Simulation summary

| Crystal | Space group | System | Theory | Result |
|---|---|---|---|---|
| AsSbSeTe₂ | R3m | - | PET-MAD-S 1.6+D3(BJ) (machine-learned potential) | E_form -0.13 eV atom⁻¹ |
| ScGaN2 | P3m1 | +3% biaxial strain in the (11-20) plane | DFT-PBE | a-axis lattice constant 3.449 Å; unit cell dimension c 5.472 Å; calculated density 4.317 g/cm³; average nearest-neighbor distance ⟨d_NN⟩ 2.027 Å; shortest Sc nearest-neighbour distance 2.072 Å; maximum distance from Sc to its first-shell neighbors 2.188 Å |